{"formula": "SrAuSn2", "sg": "No. 63", "xc": "r²SCAN", "CIELAB lightness L*": 73, "CIELAB a* (+ red, − green)": 2, "color parameter b*": -4, "colour coordinate C* (CIELAB)": 5}